Computed values

Compound, Case, Theory, Remark, "Energy of the transition state less that on the clean surface, both relative to the gas [eV]"
reaction BH₃* → BH₂* + H* on Rh(211) precovered with 1.7 hfac per nm², "1.78 nm² cell, hfac: hexafluoroacetylacetonate", rev-vdW-DF2, this method missed its lab check on clean surfaces' barriers; the layer has a lower arrangement that the search missed; the search may have missed a lower arrangement of the layer; the clean surface's cell may differ in width, 0.09
Ru(acac)3* → Ru(CH₃C(O)CHC(CH₂)O)(acac)2* + H* step on ruthenium (0001) bearing 5.7 adsorbed CO per nm², "1.59 nm² cell, acac: acetylacetonate", RPBE//rev-vdW-DF2, -, 1.37
the reaction CH3CH(CH3)OH* → CH3CH(CH2)OH* + H* on Mo(110) precovered with 2.3 (Cp) per nm², 1.75 nm² cell, rev-vdW-DF2, this method missed its lab check on clean surfaces' barriers; the clean surface's cell may differ in width, 0.27
CH₃CH₂OH* → CH₂CH₂OH* + H* on EtCp-precovered Ir(111) (1.9 EtCp/nm²), 1.61 nm² cell, r2SCAN+rVV10//rev-vdW-DF2, the same calculation in rev-vdW-DF2 missed its lab check on clean surfaces' barriers; it binds differently on the clean surface; the clean surface's cell may differ in width, 0.42